| formula | symmetry | case | method | remark | result |
|---|---|---|---|---|---|
| Ag2IrNiCu2Al2 | P-4m2 | - | DFT-LDA | - | density of states N(E) averaged over approximately E_F ± 0.2 eV 0.360 states/eV per atom |
| Ba1 I1 Se6 Tl1 | P-6m2 | - | r²SCAN+rVV10 | doubtful | density of states N(E) averaged over approximately E_F ± 0.2 eV 0.274 states/eV per atom |
| C1 Hf3 N3 Zr1 | Pm-3m | +1.6% biaxial (110) strain at constant perpendicular cell length | rMS-RPBEl | - | density of states N(E) averaged over approximately E_F ± 0.2 eV 0.281 states/eV per atom |
| Ba2CaAu | Amm2 | - | r2SCAN meta-GGA | - | density of states N(E) averaged over approximately E_F ± 0.2 eV 1.012 states/eV per atom; mean Fermi velocity ⟨v_F⟩ 2.664 10⁵ m/s; directionally averaged bare plasma frequency 2.445 eV; ⟨ρλ⟩ (orientational average) 26.58 10⁻¹⁶ Ω m² |
| ZrTi2Te6 | P-31m | - | HSE06 hybrid DFT | - | density of states N(E) averaged over approximately E_F ± 0.2 eV 0.261 states/eV per atom |
| Nb2RhNiCu2Al2 | P-4m2 | - | r²SCAN+rVV10 | - | density of states N(E) averaged over approximately E_F ± 0.2 eV 0.387 states/eV per atom |
| Cu8 Ir1 | I4/mmm | - | OFR2 | - | density of states N(E) averaged over approximately E_F ± 0.2 eV 0.461 states/eV per atom |
| dicobalt carbide (Co2C) | Pnnm | -1.5% isotropic strain within the (001) plane | DFT-LDA | - | density of states N(E) averaged over approximately E_F ± 0.2 eV 0.899 states/eV per atom |
| Al3 Si2 | R-3m | - | HISS | - | density of states N(E) averaged over approximately E_F ± 0.2 eV 0.320 states/eV per atom |
| Cu4Ni | C2/m | on the lattice of Cu4Al | DFT (PBEsol) | - | density of states N(E) averaged over approximately E_F ± 0.2 eV 0.463 states/eV per atom; directionally averaged bare plasma frequency 6.344 eV; ⟨ρλ⟩ (orientational average) 7.895 10⁻¹⁶ Ω m² |
| Mo3 W5 | C2 | with the lattice vectors of Nb3W5 | WC | - | density of states N(E) averaged over approximately E_F ± 0.2 eV 0.542 states/eV per atom |
| Cd1 Hg1 La1 Sc1 | F-43m | - | DFT (PBEsol) | - | density of states N(E) averaged over approximately E_F ± 0.2 eV 1.440 states/eV per atom; mean Fermi velocity ⟨v_F⟩ 2.125 10⁵ m/s; isotropic shear modulus μ (Hill approximation) 15.97 GPa; VRH-averaged elastic modulus E 44.23 GPa; C11 75.12 GPa; C12 58.71 GPa |